Crystal  Symmetry  Case  Method  Remark  Result  measured
trigonal CuSnSb(11-20) surface  #156  film thickness 8.1 Å  DFT (LDA)  -  work function 4.5 eV  -
monoclinic Ba6Sn3AlIn2  #8  -  PET-OMat-S (machine-learned potential)  -  volume 46 Å³ per atom  -
tetragonal strontium nickel tungstate  #87  copper on the nickel site, substitution level 1/4  DFT-PBEsol  doubtful: the cell isn't fully relaxed  substitution energy 0.7 eV  -
rhombohedral ordered Cd0.25Hg0.75S0.5Te0.5(11-20) surface  #160  film thickness 10.9 Å  rMS-RPBEl  -  electron affinity 4.5 eV  -
NbWIr6  P-6m2  Ti substituting for W, 1 in 6  DFT-PBEsol  -  density of states within about 0.4 eV of the Fermi level 0.435 states/eV per atom  -
monoclinic Ti2Pt2CoCu3  #6  -  DFT-PBEsol  -  volume 13 Å³ per atom  -
rhombohedral ordered ZnS0.25Se0.5Te0.25(11-20) surface  #160  film thickness 6.0 Å  hybrid DFT (HSE06)  -  mean distance to the nearest neighbour 2.396 Å; distance between the film's outermost nuclei 4.800 Å; shortest distance between two atoms 2.272 Å  -
Fe4Pt  I4/m  (110) surface, 9.2 Å film  HISS  -  density of states within about 0.2 eV of the Fermi level 0.233 states/eV per atom; spin polarisation near the Fermi level 5.47 %; largest spin moment on one atom 3.366 μB  -
orthorhombic HgGeSe(110) surface  #31  film thickness 13.3 Å  DFT (LDA)  -  ionization potential 4.8 eV  -
Au3Ag4Sn2  C2/m  (001) surface, 16.7 Å film  r²SCAN+SOC  doubtful  density of states within about 0.2 eV of the Fermi level 0.302 states/eV per atom  -
tetragonal MoPt3Cu2  #123  -  DFT (r2SCAN)  -  volume 14 Å³ per atom  -
tetragonal NaAg2AsO4(100) surface  #121  film thickness 7.4 Å  DFT (LDA)  doubtful: it includes the strain energy of another functional's geometry  surface energy 0.8 J/m²  -
CaZnSn  P63mc  (10-10) surface, 4.0 Å film  hybrid DFT (HSE06)  -  work function 3.4 eV  -
Ag4Zn2TiGeSe8  C2  -  r²SCANh  -  calculated band gap 1.7 eV  -
Rh3AuZn4  Pmmm  Ag substituting for Au, 1 in 4  DFT-PBEsol  -  density of states within about 0.4 eV of the Fermi level 0.365 states/eV per atom  -
LaPtPdIn  -  slab cut parallel to the (10-10) plane, thickness ≈ 8 Å, Y substituted for the outermost La  hybrid DFT (HSE06)  -  density of states within about 0.2 eV of the Fermi level 0.486 states/eV per atom  -
rhombohedral Ca3Pd2  #148  neutral palladium on the calcium site (14-fold site), Ca-rich limit, 30-atom supercell  BEEF-vdW  doubtful: it includes the strain energy of another functional's geometry  formation energy 1.7 eV  -
orthorhombic Nb5Ru6Pd(001) surface  #71  film thickness 6.4 Å  DFT (r2SCAN)  -  density of states within about 0.2 eV of the Fermi level 0.988 states/eV per atom  -
orthorhombic yttrium orthoferrite(001) surface  -  film thickness 7.7 Å  DFT (r2SCAN)  doubtful  surface energy 1.4 J/m²  -
wurtz-kesterite Li2ZnGeSe4  -  lead on the lithium site (site 1 of 2), substitution level 1/8  PET-MAD-S 1.6+D3(BJ) (machine-learned potential)  -  substitution energy 2.3 eV  -
beta-tellurium trioxide  -  selenium on the oxygen site, substitution level 1/24  DFT (r2SCAN)  -  lattice constant a 5.027 Å; lattice constant c 13.26 Å; mean distance from the doped site to its 2 nearest neighbours 2.404 Å; change in volume per atom 5.307 %  -
trigonal Fe6Co5Pt  #164  ruthenium on the iron site (next to 8 Co and 6 Fe), substitution level 1/18  r²SCAN-L  doubtful: it includes the strain energy of another functional's geometry  substitution energy 0.7 eV  -
GeRhTe3  -  neutral rhodium on the tellurium site in a sheet, relative to the pure elements, supercell of 30 atoms  DFT (r2SCAN)  doubtful: a missing or small moment may come from starting with too little spin, or none  formation energy 2.7 eV  -
SrCaCu2As2  P-3m1  Si substituting for As, 1 in 8  PBEsol+D3(BJ)  doubtful: it includes the strain energy of another functional's geometry  substitution energy 1.2 eV  -
MgLaPd2Ge2  -  slab cut parallel to the (10-10) plane, ca. 8 Å thick, in the ordered crystal's own setting, outermost Pd sites occupied by Ni  hybrid DFT (HSE06)  -  calculated band gap 0.0 eV  -
U3Si  I4/mcm  -  r²SCAN+SOC  -  calculated band gap 0.0 eV  band gap 0 eV (metallic, no gap)
Ti6GeSi2  P-62m  (10-10) surface, 11.9 Å film  hybrid DFT (HSE06)  -  work function 3.9 eV  -
monoclinic Zr3Au2Zn4(001) surface  #12  film thickness 21.0 Å  HISS  -  density of states within about 0.2 eV of the Fermi level 0.570 states/eV per atom  -
orthorhombic Ga2Al4P3As3  #25  tin on the gallium site (next to 2 As and 2 P), substitution level 1/4  DFT (r2SCAN)  -  lattice constant a 3.988 Å; lattice constant b 3.957 Å; lattice constant c 16.81 Å; mean distance from the doped site to its 4 nearest neighbours 2.602 Å; change in volume per atom 2.208 %  -
Ni2AgIn2  P-3m1  (0001) surface, 10.4 Å film  hybrid DFT (HSE06)  -  work function 4.1 eV  -
tetragonal Ba2Au3Sn4Ge  #115  neutral tin vacancy defect (site 1 of 3), relative to the pure elements, supercell of 30 atoms  SevenNet-l3i5 (machine-learned potential)  -  formation energy 0.7 eV  -
6R-tantalum diselenide  -  lead on the tantalum site (site 2 of 2), substitution level 1/8  rVV10  -  density of states within about 0.4 eV of the Fermi level 0.563 states/eV per atom  -